Calculated properties

wurtzite ZnO with 16.7% Mg on the cation sublattice, (0001) film at 0% biaxial strain, one quasi-random Zn40Mg8O48 cell, single domain | LDA (remark: not checked against measurements) | piezoelectric stress constant e33: 1.37 C/m² | piezoelectric stress constant e31: -0.68 C/m² | piezoelectric stress constant e15: -0.52 C/m² | effective thin-film piezoelectric coefficient e31,f: -1.41 C/m²
wurtzite AlN with 50% In on the cation sublattice, stress-free, one quasi-random Al24In24N48 cell, single domain | PBEsol (remark: not checked against measurements) | piezoelectric stress constant e33: 1.28 C/m² | piezoelectric stress constant e31: -0.59 C/m² | piezoelectric stress constant e15: -0.40 C/m² | effective thin-film piezoelectric coefficient e31,f: -1.03 C/m²
polar orthorhombic (Pca21) HfO2 with Sr on 6.25% of the cation sites and compensating vacancies on 3.12% of the O sites, with the dopants filling adjacent cation planes in turn, normal to the polar phase's b axis, stress-free, Hf30Sr2O62 cell, single domain, axis 1 the long one and 3 along the polarization as counted from fluorite | r2SCAN+rVV10 (remark: not checked against measurements) | piezoelectric stress constant e33: -1.19 C/m² | piezoelectric stress constant e31: -1.66 C/m² | piezoelectric stress constant e32: -1.38 C/m² | piezoelectric stress constant e15: -0.44 C/m² | piezoelectric stress constant e24: 0.42 C/m²
polar Pca2₁ ZrO₂ containing Cd on 6.25% of cation sites together with compensating O-site vacancies on 3.12% of O sites, stress-free, one quasi-random Zr30Cd2O62 cell, single domain, axis 1 the long one and 3 along the polarization as counted from fluorite | r²SCAN (remark: not checked against measurements) | piezoelectric stress constant e33: -1.05 C/m² | piezoelectric stress constant e31: -1.35 C/m² | piezoelectric stress constant e32: -1.67 C/m² | piezoelectric stress constant e15: -0.18 C/m² | piezoelectric stress constant e24: 0.60 C/m²
polar orthorhombic (Pca21) ZrO2 with Ga on 6.25% of the cation sites and compensating vacancies on 1.56% of the O sites, stress-free, one quasi-random Zr30Ga2O63 cell, single domain, axis 1 the long one and 3 along the polarization as counted from fluorite | HSE06 (remark: not checked against measurements) | piezoelectric stress constant e33: -1.04 C/m² | piezoelectric stress constant e31: -1.63 C/m² | piezoelectric stress constant e32: -1.79 C/m² | piezoelectric stress constant e15: -0.29 C/m² | piezoelectric stress constant e24: 0.90 C/m²
wurtzite-type GaN with zinc substituted on 4.17% and tantalum on 2.08% of the cation sites, stress-free, one quasi-random Ga45Zn2TaN48 cell, single domain | r²SCAN (remark: not checked against measurements) | piezoelectric stress constant e33: 0.75 C/m² | piezoelectric stress constant e31: -0.40 C/m² | piezoelectric stress constant e15: -0.27 C/m² | effective thin-film piezoelectric coefficient e31,f: -0.59 C/m²
polar Pca2₁ HfO₂ containing Al on 6.25% of cation sites together with compensating O-site vacancies on 1.56% of O sites, (001) film at 0% biaxial strain, one quasi-random Hf30Al2O63 cell, single domain, axis 1 the long one and 3 along the polarization as counted from fluorite | LDA (remark: not checked against measurements) | piezoelectric stress constant e33: -1.25 C/m² | piezoelectric stress constant e31: -1.12 C/m² | piezoelectric stress constant e32: -1.38 C/m² | piezoelectric stress constant e15: -0.17 C/m² | piezoelectric stress constant e24: 0.93 C/m²
wurtzite AlN co-doped with Hf on 4.17% of cation sites and C on 4.17% of anion sites, stress-free, one quasi-random Al46Hf2C2N46 cell, single domain | r²SCAN (remark: not checked against measurements) | piezoelectric stress constant e33: 1.92 C/m² | piezoelectric stress constant e31: -0.66 C/m² | piezoelectric stress constant e15: -0.26 C/m² | effective thin-film piezoelectric coefficient e31,f: -1.25 C/m²